Calculated properties

MgGa2SiN4 (I-42m), (110) surface, ending in MgSiN2 over N, from the bulk band edges by DFT-HSE06 → ionization potential 6.18 eV
GdAl (Cmcm, #63), (110) facet, terminated by half a layer of Gd, with half a layer of Gd and Al beneath by DFT-r2SCAN → outer atoms move out from slab middle (Gd) -0.22 Å
VWP4 (Cm, #8), (001) facet, terminated by half a layer of P, with V beneath by DFT-r2SCAN → work function 4.39 eV
Cu4In3AlSe8 (P1, #1), (001) facet, Cu-terminated, with Se beneath, from the bulk band edges by DFT-HSE06 → electron affinity 4.60 eV
ZrGeTe4 (Cmc21, #36), Ge vacancy, in the growth that favours it most by r2SCAN+rVV10 with HSE06 band edges → formation energy with Fermi level in mid gap 1.19 eV
chalcopyrite BeSiAs2 (I-42d), Be on Si's site by r2SCAN with HSE06 band edges (remark: further charges may be stable) → transition level above valence band (0/-1) 0.23 eV, transition level below conduction band (0/-1) 1.43 eV, transition level above valence band (-1/-2) 0.52 eV, transition level below conduction band (-1/-2) 1.14 eV
4H-SiC (P63mc), vanadium (V, which isn't a vacancy) on Si's site next to a vacancy of C by DFT-HSE06 (remark: another spin is within 0.1 eV) → net spin moment (charge 0) 1 μB
SrCoZn2Ga (P4/mmm, #123), (100) facet, CoZnGa-terminated, with SrZn beneath and, on the other side, SrZn-terminated, with CoZnGa beneath by DFT-r2SCAN → mean surface energy 1.12 J/m², mean tensile surface stress averaged over directions 1.7 N/m
Ni4Nb2O9 (Pbcn), (100) surface, ending in Ni2O2 over O, from the bulk band edges by r2SCAN+U → electron affinity 3.19 eV
LaIrIn4 (Cmcm, #63), (112) facet, In-terminated, with Ir beneath by DFT-r2SCAN → surface energy 0.94 J/m²
Y11Ni4In9 (Cmmm, #65), (100) facet, terminated by 2 In (out of Ni2In2), with half a layer of Y, Y, 2 Ni (out of Ni2In2) and 2 In beneath by DFT-r2SCAN → work function 3.78 eV
K5AuP2 (P63/mmc, #194), Er-for-Au substitution by r2SCAN+rVV10 with HSE06 band edges (remark: 4f levels left out) → transition level above valence band (+1/0) 0.76 eV, transition level below conduction band (+1/0) 0.47 eV